{"formula": "Pb2SnSeTe2(11-20) slab", "sg": "P3m1", "case": "8.9 Å thick film", "xc": "SCAN", "electron affinity [eV]": 3.74}
{"formula": "Sn3Ge4S3Te4", "sg": "Cm", "case": "neutral S-on-Te antisite (site 3 of 4), pure-element reservoirs, 42-atom supercell", "xc": "DFT (PBEsol)", "defect formation enthalpy ΔHf [eV]": -0.26}
{"formula": "LaNiAu2", "sg": "Cmcm", "xc": "DFT (PBEsol)", "remark": "without LO-TO splitting", "ω_max(Γ) [cm-1]": 186}
{"formula": "MnPt9Sn2", "sg": "P4/mmm", "xc": "DFT (PBEsol)", "D(E) averaged from about 0.4 eV below to about 0.4 eV above EF [states/eV per atom]": 0.633, "spin polarization around the Fermi energy [%]": 23.99, "largest atomic spin magnetic moment [μ_B]": 3.888}
{"formula": "Nb5Cu", "sg": "P4/mmm", "xc": "DFT-LDA", "theoretical band gap [eV]": 0.00}
{"formula": "Ta16V2N9", "sg": "C2/m", "case": "near configuration", "xc": "hybrid DFT (HSE06)", "remark": "doubtful: it includes the strain energy of another functional's geometry", "E(pair) − E(isolated defects) [eV]": -0.012}
{"formula": "LaNi2GeN", "sg": "C2/c", "case": "neutral Ni monovacancy, pure-element reservoirs, 30-atom supercell", "xc": "PET-OMat-S (machine-learned potential)", "defect formation enthalpy ΔHf [eV]": 1.38}
{"formula": "Mg2Co3Ga", "sg": "R-3m", "case": "neutral Ga-on-Co antisite, pure-element reservoirs, 24-atom supercell", "xc": "DFT (r2SCAN)", "defect formation enthalpy ΔHf [eV]": -0.20}